[r2SCAN] Fe3Rh4In (P4/mmm): density = 10.14 g cm⁻³, E_hull (compound itself excluded from the hull) = 4 meV atom⁻¹, cohesive energy of the solid = 5.07 eV/atom, DOS at the Fermi level = 0.49 per eV per atom
[r2SCAN] NaPd2Al (P4/mmm): net spin moment = 0.00 μB/atom